At the r2SCAN-L level, a neutral Al vacancy (5-fold site) in LaAg2Al2 (P4/nmm) (40-atom cell, from the pure elements) (remark: doubtful: it includes the strain energy of another functional's geometry) shows a formation energy of 1.33 eV.
According to HSE06, the CaMg5Cu2(010) surface (Immm, No. 71) (slab thickness = 12.3 Å) has a work function of 3.38 eV.